DFT results

- bare C54-TiSi2(001), reaction Ru(acac)3 → C15H20O6Ru* + H* (by C-H scission; Ru(acac)3 = tris(acetylacetonato)ruthenium), 1.57 nm² cell, gas at 10 Pa: transition-state theory on optB88-vdW//r2SCAN+rVV10 (remark: r2SCAN+rVV10 missed its lab check on sticking probabilities; assumes that the H is carried off; crowded by its periodic images; other bonds change too; the adsorbed molecule has a nearly broken bond; the slab has a lower form) log10 of the net rate per site in s⁻¹ at 150 °C, ignoring competing reactions 1.7, log10 of the net rate per site in s⁻¹ at 250 °C, ignoring competing reactions 3.6, log10 of the net rate per site in s⁻¹ at 350 °C, ignoring competing reactions 4.0, log10 of the net rate per site in s⁻¹ at 450 °C, ignoring competing reactions 4.0
- clean (110) facet of Mo, reaction MoO2Cl2 → MoO2Cl* + Cl* at a full inhibitor layer of (dimethylamino)dimethyl(octyl)silane (bound by SiMe2(nOct)(NMe2) → SiC12H28N* + ½ H2; 2.6 per nm²), surface cell area 1.54 nm², p = 10 Pa: transition-state theory on r2SCAN+rVV10 (remark: not checked against measurements; from a constrained structure, not a true saddle; other bonds change too; the adsorbed precursor is ionized, so this holds only at about one per cell; the inhibitors move aside, over an unknown barrier; the top may be a constrained point on the way into the layer; with estimated vibrations) log10 of the net rate per site in s⁻¹ at 250 °C, ignoring competing reactions -3.2, log10 of the net rate per site in s⁻¹ at 400 °C, ignoring competing reactions -2.5, log10 of the net rate per site in s⁻¹ at 550 °C, ignoring competing reactions -2.1
- TiN(100) (clean surface), reaction Ru(chd)(CO)3 → C9H7O3Ru* + H* (by C-H scission, on the surface's metal atoms; Ru(chd)(CO)3 = tricarbonyl(1,3-cyclohexadiene)ruthenium) at a full inhibitor layer of aniline (bound by aniline → C6H6N* + ½ H2; 4.5 per nm²), surface cell area 1.78 nm², p = 10 Pa: transition-state theory on optB88-vdW//r2SCAN+rVV10 (remark: not checked against measurements; from a constrained structure, not a true saddle; the final products' energy is unknown; with estimated vibrations) log10 of the net rate per site in s⁻¹ at 150 °C, ignoring competing reactions -52.4, log10 of the net rate per site in s⁻¹ at 250 °C, ignoring competing reactions -42.7, log10 of the net rate per site in s⁻¹ at 350 °C, ignoring competing reactions -36.2
- Si(100)-(2×1), with one H on each dimer atom, carrying the product of Ru(PhEt)(Et-chd) → Ru(PhEt)* + Et-chd, reaction RuH(PhEt)* + H2 → RuH2(PhEt·H)*, surface cell area 1.18 nm², p = 10 Pa: transition-state theory on rev-vdW-DF2//r2SCAN+rVV10 (remark: not checked against measurements; a lower path may exist; the path runs on past a lower product; the precursor's own reaction is doubtful; the product can fall back, so it assumes a further step that takes 1 s; with estimated vibrations) log10 of the net rate per site in s⁻¹ at 150 °C, ignoring competing reactions -22.4, log10 of the net rate per site in s⁻¹ at 250 °C, ignoring competing reactions -20.0, log10 of the net rate per site in s⁻¹ at 350 °C, ignoring competing reactions -18.3, log10 of the net rate per site in s⁻¹ at 450 °C, ignoring competing reactions -17.1